Calculated properties

[r²SCAN] YPd₂Si₂ (No. 139), neutral Si vacancy defect (v_Si), silicon chemical potential at its upper limit: unrelaxed formation energy = 2.38 eV, change of net moment = 0.0 μB
[r²SCAN] YRhGe₂ (No. 71), neutral Y vacancy defect (v_Y), Wyckoff position 4i (0, 0, 0.21), Y-rich limit: unrelaxed formation energy = 4.50 eV, change of net moment = 0.0 μB
[r2SCAN+rVV10] zinc-blende InAs (No. 216), neutral In vacancy defect (v_In), indium chemical potential at its upper limit: unrelaxed formation energy = 4.29 eV
[r²SCAN] Ca2AuZn4Si3 (P-4m2), neutral Si vacancy, site 1b at 0.5 0.5 0, Si-rich (remark: ends as Zn on Si's site beside a vacancy of Zn): unrelaxed formation energy = 1.13 eV